{"compound": "Mo2W2NbC5", "space_group": "P3m1", "system": "neutral tungsten-on-niobium antisite (W(Nb)), 40-atom cell", "method": "r2SCAN", "average outward relaxation of the first-neighbor shell around the defect [Å]": -0.036, "maximum displacement of a host atom from its unrelaxed position [Å]": 0.038}
{"compound": "NiRu2IrGe2(001) surface", "space_group": "P-4m2", "system": "6.2 Å film", "method": "PBEsol", "electron work function [eV]": 4.60}
{"compound": "Sn4Ge2HfSiO16", "space_group": "Fmmm", "system": "neutral silicon-on-tin antisite (Si(Sn)) (site 2 of 2), 24-atom cell, from the pure elements", "method": "PBEsol", "remark": "doubtful: it includes the strain energy of another functional's geometry", "defect formation energy [eV]": -2.68}
{"compound": "AlB2-type vanadium diboride(11-20) surface", "system": "6.0 Å film", "method": "PBE", "N(E) within ~0.2 eV of EF [states/eV per atom]": 0.347}
{"compound": "magnesium oxide(001) surface", "space_group": "Fm-3m", "system": "10.5 Å film", "method": "PBE+D3(BJ)", "EA [eV]": 1.56, "observed": "MgO (rocksalt, Fm-3m): electron affinity 0.85 eV (300 K)"}
{"compound": "CdCs2F4(001) surface", "space_group": "I4/mmm", "system": "14.9 Å film", "method": "vdW-DF-cx", "computed lowest direct band-gap energy E_dir [eV]": 4.383}
{"compound": "Mo3Mg2O8", "space_group": "P6_3mc", "system": "neutral oxygen vacancy (V(O)) (next to 2 Mg and 2 Mo), 26-atom cell, from the pure elements", "method": "LDA", "remark": "doubtful: it includes the strain energy of another functional's geometry", "defect formation energy [eV]": 5.93}
{"compound": "hexagonal LiO", "space_group": "P63/mmc", "system": "F substituting for O, 1 in 16", "method": "SevenNet-0 (machine-learned potential)", "substitutional energy [eV]": -2.42}
{"compound": "Ni2CoAl6", "space_group": "P-31m", "method": "PBEsol", "E_f [eV/atom]": -0.27}
{"compound": "AlInN2(11-20) surface", "space_group": "P3m1", "system": "9.9 Å film", "method": "PBE", "remark": "doubtful: it includes the strain energy of another functional's geometry", "γ_surf [J m-2]": 1.30}
{"compound": "zirconium monoarsenide", "space_group": "Fm-3m", "method": "PBE", "lattice parameter along the a axis [Å]": 5.470, "observed": "a = 5.434 Å (B1)"}
{"compound": "cadmium antimonide(100) surface", "space_group": "Pbca", "system": "12.8 Å film", "method": "vdW-DF-cx", "γ_surf [J m-2]": 0.50}
{"compound": "ZnLiPTe3Se", "space_group": "P1", "method": "PBEsol", "remark": "doubtful: the cell and its end members may not have kept one structure", "mixing energy relative to LiZnPTe4 and LiZnPSe4 in the I-4 structure [meV atom⁻¹]": -1.767}
{"compound": "rubidium germanium chloride(100) surface", "space_group": "P2_1/m", "system": "10.9 Å film", "method": "SCAN", "remark": "doubtful: it includes the strain energy of another functional's geometry", "γ_surf [J m-2]": 0.14}
{"compound": "Co2HfSi2", "space_group": "I4/mmm", "system": "(100) surface, 3.7 Å film", "method": "PBE", "electron work function [eV]": 4.66}
{"compound": "Bi4Sb2Te9", "space_group": "C2/m", "system": "atomically thin sheet, 1 layer", "method": "LDA", "remark": "doubtful: it includes the strain energy of another functional's geometry", "E_f [eV/atom]": -0.11}